## OH-terminated amorphous SiO$_2$ (4.1 OH nm⁻²), reaction [C11H19O2]* + Hf(NMe2)4 → NMe2* + [C11H19O2]Hf(NMe2)3 (Hf(NMe2)4 = tetrakis(dimethylamido)hafnium) at a full inhibitor layer of 2,2,6,6-tetramethyl-3,5-heptanedione (enol) (bound by Hthd + OH* → C11H19O2* + H2O; 1.4 per nm²), 1.45 nm² slab cell, gas phase at 10 Pa
transition-state theory on HSE06-D3(BJ)//r2SCAN+rVV10 results
remark: not checked against measurements; a higher saddle may lie on the way; one patch of a glass that a learned potential made; the reference layer relaxed to a lower form; the slab has a lower form; with estimated vibrations
log10 of the net rate per site in s⁻¹, ignoring competing reactions (150 °C): -37.5
log10 of the net rate per site in s⁻¹, ignoring competing reactions (250 °C): -31.4
log10 of the net rate per site in s⁻¹, ignoring competing reactions (350 °C): -27.2